| Compound | Symmetry | Functional | Average volume per atom [Å3/atom] |
|---|---|---|---|
| CdZn$_5$MgTe$_7$ | Cm, No. 8 | MACE-MPA-0 (machine-learned potential) | 31 |